Computed values

When dicarbonyl(cyclopentadienyl)(ethyl)ruthenium adsorbed on a full inhibitor layer of butanethiol (bound by BuSH → C4H9S* + ½ H2; 6.1 per nm²), less one molecule per cell, on bare Cu(111) (1.48 nm² cell) is calculated with rev-vdW-DF2//r2SCAN+rVV10 (remark: not checked against measurements), the E_ads of the molecule (negative = bound) is -0.46 eV.
When HfCl4 adsorbed on a full inhibitor layer of octylphosphonic acid (bound by OctPO3H2 + OH* → PC8H18O3* + H2O; 4.1 per nm²) on amorphous SiO2 with 4.1 OH/nm² (1.45 nm² cell) is calculated with optB88-vdW//r2SCAN+rVV10 (remark: not checked against measurements; one patch of a glass that a learned potential made; the slab has a lower form), the E_ads of the molecule (negative = bound) is -0.64 eV.